{"compound": "FeTiSr₂O₆", "space_group": "Fm3̄m, no. 225", "system": "+1.5% uniaxial strain parallel to [110]", "method": "PBEsol", "remark": "doubtful", "cell volume per atom [Å³ per atom]": 11.1}